First-principles data

SiH4 adsorbed on Si-terminated ZrSi2(021) (axes c < a < b) was studied in rev-vdW-DF2, where its d_min(Si–Zr), adsorbate Si to surface Zr equals 3.36 angstrom, its d_min(H–Zr), adsorbate H to surface Zr equals 2.13 angstrom and its longest Si-H bond length in the adsorbate equals 1.53 angstrom.